Calculated properties

GaSbS<sub>3</sub> (space group P2<sub>1</sub>/c, monoclinic)
functional: r2SCAN+rVV10
V<sub>zz</sub> at the Ga nucleus: -6.71 ×10²¹ V/m²
η<sub>Q</sub>(Ga): 0.28
Ga quadrupolar coupling constant C<sub>Q</sub> (absolute value): 27.7 MHz
highest ν<sub>NQR</sub>(Ga): 14.0 MHz
V<sub>zz</sub> at the Sb nucleus: -24.5 ×10²¹ V/m²
η<sub>Q</sub>(Sb): 0.47